{"compound": "CaCuZnAl", "space_group": "R3m", "system": "neutral Ca vacancy, 32-atom cell, from the pure elements", "method": "DFT (PBEsol)", "formation energy E_f [eV]": 2.56}
{"compound": "Y₂RhZn₆", "space_group": "No. 164", "system": "(112̄0)-oriented surface, 8.4 Å film", "method": "DFT-LDA", "near-Fermi-level density of states (DOS, window half-width ≈ 0.2 eV) [states/eV per atom]": 0.628}
{"compound": "Ca₂MgO₃", "space_group": "No. 71", "system": "(100)-oriented surface, 9.7 Å film", "method": "DFT (PBEsol)", "ionization energy [eV]": 3.82}
{"compound": "HfTiMnRh", "space_group": "No. 99", "system": "(110)-oriented surface, 6.5 Å film", "method": "r2SCAN+rVV10", "remark": "doubtful", "near-Fermi-level density of states (DOS, window half-width ≈ 0.2 eV) [states/eV per atom]": 0.833, "degree of spin polarisation around E_F [%]": -42.87, "maximum spin magnetic moment on a single atom [Bohr magnetons]": 3.354}
{"compound": "Ba₂In₃Bi₂", "system": "(100)-oriented film, about 12 Å thick (on the ordered crystal's own axes)", "method": "DFT (PBEsol)", "workfunction [eV]": 3.30}
{"compound": "Ba4Zn4N", "space_group": "I4/mmm", "system": "neutral Zn interstitial, 36-atom cell", "method": "DFT (PBEsol)", "near-Fermi-level density of states (DOS, window half-width ≈ 0.4 eV) [states/eV per atom]": 0.660}
{"compound": "TaTiRu₆", "space_group": "No. 25", "method": "DFT (PBEsol)", "heat of formation [eV atom⁻¹]": -0.16}
{"compound": "RuTlTeO₆", "space_group": "No. 149", "system": "(112̄0)-oriented surface, 5.3 Å film", "method": "DFT (PBEsol)", "near-Fermi-level density of states (DOS, window half-width ≈ 0.2 eV) [states/eV per atom]": 0.344, "maximum spin magnetic moment on a single atom [Bohr magnetons]": 0.000}
{"compound": "FePdAl2", "space_group": "P4/mmm", "system": "(110) surface, 6.2 Å film", "method": "BEEF-vdW", "remark": "doubtful: it includes the strain energy of another functional's geometry", "E_surf [J/m^2]": 1.91}
{"compound": "Rh3Co", "space_group": "P63/mmc", "system": "neutral Rh-on-Co antisite, 24-atom cell", "method": "r2SCAN meta-GGA", "near-Fermi-level density of states (DOS, window half-width ≈ 0.4 eV) [states/eV per atom]": 1.064, "degree of spin polarisation around E_F [%]": -4.49, "M_tot per cell [Bohr magnetons]": 21.76, "maximum spin magnetic moment on a single atom [Bohr magnetons]": 2.282}
{"compound": "SrPtCu₄", "space_group": "No. 187", "system": "Au_{Cu} center (6-fold site), 1 in 24", "method": "DFT-LDA", "remark": "doubtful: it includes the strain energy of another functional's geometry", "ΔE_sub [eV]": -0.46}
{"compound": "Li₄Ba₃Bi₄", "space_group": "No. 12", "system": "Baᵢ (q = 0) center, 33-atom cell, from the pure elements", "method": "DFT (PBEsol)", "formation energy E_f [eV]": 0.79}
{"compound": "CoPd", "space_group": "No. 187", "system": "(112̄0)-oriented surface, 6.6 Å film", "method": "HSE12s", "workfunction [eV]": 4.33}
{"compound": "Sr2Pd2Ga", "space_group": "Immm", "method": "DFT (PBEsol)", "remark": "without LO-TO splitting", "maximum zone-center phonon frequency (no LO-TO splitting) [cm^-1]": 198}
{"compound": "Cd₄ZnTe₅", "space_group": "No. 8", "method": "DFT (PBEsol)", "heat of formation [eV atom⁻¹]": -0.38}
{"compound": "CaNiIn₄", "space_group": "No. 63", "system": "(110)-oriented surface, 4.2 Å film", "method": "HISS", "workfunction [eV]": 3.97}
{"compound": "BaPdPb₃", "space_group": "No. 42", "method": "DFT (PBEsol)", "volume [Å^3/atom]": 29.1}
{"compound": "Ti2WNi", "space_group": "Fm-3m", "system": "neutral Ni-on-W antisite, 32-atom cell", "method": "r2SCAN+rVV10", "near-Fermi-level density of states (DOS, window half-width ≈ 0.4 eV) [states/eV per atom]": 0.721}
{"compound": "MgCdZn₂O₄", "space_group": "No. 25", "system": "Vac_{Mg} (q = 0) center, 32-atom cell, from the pure elements", "method": "r2SCAN+D3(BJ)-ATM", "formation energy E_f [eV]": 8.88}
{"compound": "Rh₂NiAl₃", "space_group": "No. 123", "method": "HSE06 hybrid DFT", "remark": "doubtful: it includes the strain energy of another functional's geometry", "heat of formation [eV atom⁻¹]": -1.13}
{"compound": "LiLaAg₂P₂", "space_group": "No. 164", "method": "DFT (PBEsol)", "incompressibility [GPa]": 88}
{"compound": "ZnCdSnGeAs₄", "space_group": "No. 1", "method": "DFT (PBEsol)", "heat of formation [eV atom⁻¹]": -0.09}
{"compound": "MgCu₆Al", "space_group": "No. 187", "method": "r2SCAN meta-GGA", "lattice parameter a [Å]": 5.205, "cell length c [Å]": 4.243}
{"compound": "Mg₃TiCo₂Rh₂", "space_group": "No. 115", "method": "SCAN", "remark": "doubtful: it includes the strain energy of another functional's geometry", "Mg₃TiRh₄–Mg₃TiCo₄ mixing energy (P4/mmm endmembers as reference) [meV atom⁻¹]": -1.633}
{"compound": "Y₈CN₃", "space_group": "No. 166", "system": "Vac_{C} (q = 0) center, 48-atom cell, from the pure elements", "method": "optB88-vdW", "remark": "doubtful: it includes the strain energy of another functional's geometry", "formation energy E_f [eV]": 2.28}
{"compound": "Fe₄Rh₄Ni₅", "space_group": "No. 2", "system": "Vac_{Rh} (q = 0) center, 26-atom cell, from the pure elements", "method": "MS-PBEl", "remark": "doubtful: it includes the strain energy of another functional's geometry", "formation energy E_f [eV]": 1.72}
{"compound": "NbRuAu", "space_group": "No. 63", "system": "(100)-oriented surface, 9.2 Å film", "method": "MACE-MPA-0 (machine-learned potential)", "E_surf [J/m^2]": 1.73}
{"compound": "HfV₂MoO₁₀", "space_group": "No. 31", "system": "Ga_{Hf} center, 1 in 4", "method": "DFT (PBEsol)", "M_tot per cell [Bohr magnetons]": 0.998, "maximum spin magnetic moment on a single atom [Bohr magnetons]": 0.168}
{"compound": "UB₂C", "space_group": "No. 166", "method": "HSE03", "near-Fermi-level density of states (DOS, window half-width ≈ 0.4 eV) [states/eV per atom]": 0.277, "degree of spin polarisation around E_F [%]": 24.97, "maximum spin magnetic moment on a single atom [Bohr magnetons]": 1.718}
{"compound": "Sc2Cu2Sn", "space_group": "P4/mbm", "method": "HSE12s", "calculated energy band gap [eV]": 0.00}
{"compound": "Ba₄Bi₂S", "space_group": "No. 12", "system": "Sᵢ (q = 0) center, 28-atom cell", "method": "DFT (PBEsol)", "calculated HOMO-LUMO gap [eV]": 0.176}
{"compound": "A15 Nb₃Al", "space_group": "No. 223", "system": "As_{Nb} center, 1 in 24", "method": "HISS", "near-Fermi-level density of states (DOS, window half-width ≈ 0.4 eV) [states/eV per atom]": 0.692}